DFT results

compound, case, method, remark, result
reaction Co(Me-amd)* + H* → Co* + HMe-amd* on Co/Si-terminated CoSi(100), "HMe-amd: N,N'-dimethylacetamidine, Me-amd: N,N'-dimethylacetamidinate", RPBE//rev-vdW-DF2, this method puts whole depositions too far uphill, reaction energy (each species adsorbed separately) 0.87 eV
bare tungsten(110), "reaction HfCpCl3 → Hf(C5H5)Cl2* + Cl* (HfCpCl3 = trichloro(cyclopentadienyl)hafnium) at a full inhibitor layer of butanethiol (bound by BuSH → C4H9* + S* + ½ H2; 2.7 per nm²), 1.48 nm² supercell", optB88-vdW//r2SCAN+rVV10, "not checked against measurements; the inhibitors move aside, over an unknown barrier", reaction energy (from the separated reactants to the adsorbed products) -0.09 eV
bare ruthenium(0001), "reaction RuCpEt(CO)2 → Ru(C5H5)Et(CO)* + CO* (RuCpEt(CO)2 = dicarbonyl(cyclopentadienyl)(ethyl)ruthenium) at a full inhibitor layer of butanethiol (bound by BuSH → C4H9S* + ½ H2; 5.7 per nm²), less one molecule per cell,, 1.57 nm² supercell", optB88-vdW//r2SCAN+rVV10, "not checked against measurements; the inhibitors move aside, over an unknown barrier", reaction energy (from the separated reactants to the adsorbed products) -0.41 eV
β-phase Si3N4 (0001) facet with areal densities [Cl] = 6.0 nm⁻² and [NH] = 6.0 nm⁻², "reaction Cl* + SiMe3(NMe2) → NMe2* + SiMe3Cl (SiMe3(NMe2) = (dimethylamino)trimethylsilane), 1.50 nm² supercell", ωB97M-V//r2SCAN+rVV10, not checked against measurements, reaction energy (from the separated reactants to the adsorbed products) -0.65 eV; reaction energy (from the separated reactants to the separated products) -0.29 eV; desorption energy of the gaseous product 0.36 eV
conversion of RhCl3* + SiCl3* to RhCl2* + SiCl4* on the Si-terminated (011) slab of RhSi in the MnP structure (unit cell with b < a < c), -, RPBE//rev-vdW-DF2, this method puts whole depositions too far uphill, reaction energy (each species adsorbed separately) 0.10 eV
transfer of SiI2 from adsorbed cyclo[C(CH2CH3)(SiI2)CHCHCHCH] to the Ni-terminated δ-Ni2Si(100) surface (axes b < a < c) to leave adsorbed ethylcyclopentadienyl, -, rev-vdW-DF2, not checked against measurements; a bond is so stretched that an adsorbate may be little more than its pieces, reaction energy (each species adsorbed separately) -0.63 eV
BH2OC(CH3)(CHC(CH3)(O))* → BH2* + acac* on Mo(321), acac: acetylacetonate, rev-vdW-DF2, not checked against measurements, reaction energy (each species adsorbed separately) -0.85 eV
elementary step TiCl4* + AlI2* → AlClI2* + TiCl3* on the Al-terminated (110) surface of γ-TiAl, -, RPBE//rev-vdW-DF2, this method puts whole depositions too far uphill; may include the slab's own magnetism, reaction energy (each species adsorbed separately) 0.29 eV